Simulation summary

tetragonal Co4Zn (#87), at p = 12 GPa by r²SCAN → a 5.510 Å, cell parameter along the c axis 3.502 Å, theoretical density 9.403 g/cc, ⟨dNN⟩ 2.428 Å, minimum first-shell coordination distance d_min of Zn 2.473 Å, distance from Zn to its farthest first-shell neighbor 2.484 Å